Simulation summary

When the recoil ejection of I from the surface of hydrogen-terminated silicon (111) surface (one H per topmost atom) after replacing 5.2 hydrogen atoms per square nanometer with iodine (topmost I, bonded to 1 surface Si atom, initial velocity along the outward normal, 1.15 nm² supercell, T = 0 K) is calculated with DFT (r2SCAN) (remark: this method missed its lab check on differences between elements' cohesive energies), the energy to remove a neutral I atom to infinity without relaxation is 2.75 eV.
We ran HSE06 on r2SCAN geometries on the recoil ejection of Hf from the surface of hydroxylated monoclinic HfO2(-111), with 2.3 terminal OH and 2.3 bridging OH per nm², then modified (OH replaced by F: 4.6 per nm²) (kick along the outward normal to the Hf atom, which has 5 Hf-O and 2 Hf-F bonds to the surface and lies 1.19 Å below the highest atom, 1.31 nm² cell at 0 K) (remark: not checked against measurements) and found that its energy to remove a neutral Hf atom to infinity without relaxation is 25.67 eV.